First-principles data

Formula  Case  Method  Remark  Hf 4f7/2 binding energy shift relative to the substrate peak [eV]
amorphous HfO2 with a surface fluorine density of 6.7 nm⁻²  surface Hf atom (bonded to 4 O and 2 F, and to O of the adsorbate; 3.3 Å below the adsorbate-free surface's top heavy atom) beside intact adsorbed hexafluoroacetylacetone (enol), adsorption density 0.84 nm⁻²  HSE06 ΔSCF on r²SCAN+rVV10 geometries  its lab check passed, but had no case like this; one small patch, and a learned potential made the glass; the surface is metastable, as it has a lower form; a bond of the surface opens; less sure for a transition metal in a compound  0.95